Calculated properties

wurtzite Al0.67Sc0.33N with In on 8.33% of the cation sites, stress-free, one quasi-random Al28Sc16In4N48 cell, single domain
functional: DFT-r2SCAN
remark: not checked against measurements
piezoelectric constant e33: 2.25 C/m²
piezoelectric constant e31: -0.67 C/m²
piezoelectric constant e15: -0.26 C/m²
piezoelectric constant e31,f of a clamped film: -2.01 C/m²

w-AlN:Sc with Sc at 8.33% of cation sites, (0001) film, -1% epitaxial strain, one Al44Sc4N48 SQS supercell, single-domain state
functional: DFT (LDA)
remark: not checked against measurements
piezoelectric constant e33: 1.66 C/m²
piezoelectric constant e31: -0.75 C/m²
piezoelectric constant e15: -0.41 C/m²
piezoelectric constant e31,f of a clamped film: -1.36 C/m²

HfO2, polar orthorhombic Pca21 structure, O sublattice 1.56% vacant with no charge compensation, single-domain (001)-oriented film, +2% biaxial strain, Hf32O63 supercell, axis 1 along the long axis, axis 3 along the polarization referenced to fluorite
functional: DFT (LDA)
remark: not checked against measurements
piezoelectric constant e33: -2.15 C/m²
piezoelectric constant e31: -2.07 C/m²
piezoelectric constant e32: -1.55 C/m²
piezoelectric constant e15: -0.40 C/m²
piezoelectric constant e24: 0.56 C/m²

polar orthorhombic (Pca21) Hf0.5Zr0.5O2 with Er on 6.25% of the cation sites and compensating vacancies on 1.56% of the O sites, film orientation (111), biaxial strain 0%, alloy model: one Hf15Zr15Er2O63 SQS, domain state: single, tensor axes: 1 = long axis, 3 = P direction from the fluorite reference
functional: r²SCAN+rVV10
remark: not checked against measurements
piezoelectric constant e33: -1.34 C/m²
piezoelectric constant e31: -1.25 C/m²
piezoelectric constant e32: -1.53 C/m²
piezoelectric constant e15: -0.17 C/m²
piezoelectric constant e24: 0.67 C/m²

w-GaN:Lu with Lu at 33.3% of cation sites, (0001) film, +3% epitaxial strain, one Ga32Lu16N48 SQS supercell, single-domain state
functional: r²SCAN+rVV10
remark: not checked against measurements
piezoelectric constant e33: 2.52 C/m²
piezoelectric constant e31: -0.48 C/m²
piezoelectric constant e15: -0.12 C/m²
piezoelectric constant e31,f of a clamped film: -1.93 C/m²

polar orthorhombic (Pca21) HfO2, (001) film at -1% biaxial strain, single domain, axis 1 the long one and 3 along the polarization as counted from fluorite
functional: DFT-PBEsol
remark: not checked against measurements
piezoelectric constant e33: -1.05 C/m²
piezoelectric constant e31: -1.16 C/m²
piezoelectric constant e32: -1.38 C/m²
piezoelectric constant e15: -0.12 C/m²
piezoelectric constant e24: 0.75 C/m²

Zn and Ta co-doped wurtzite GaN (4.17% and 2.08% of cation sites, respectively), 0 GPa, Ga45Zn2TaN48 quasirandom supercell, single configuration, one polar domain
functional: DFT-r2SCAN
remark: not checked against measurements
piezoelectric constant e33: 0.75 C/m²
piezoelectric constant e31: -0.40 C/m²
piezoelectric constant e15: -0.27 C/m²
piezoelectric constant e31,f of a clamped film: -0.59 C/m²

Be and Hf co-doped wurtzite GaN (25% and 25% of cation sites, respectively), 0 GPa, Ga24Be12Hf12N48 quasirandom supercell, single configuration, one polar domain
functional: DFT-r2SCAN
remark: not checked against measurements
piezoelectric constant e33: 1.84 C/m²
piezoelectric constant e31: -0.21 C/m²
piezoelectric constant e15: -0.02 C/m²
piezoelectric constant e31,f of a clamped film: -1.03 C/m²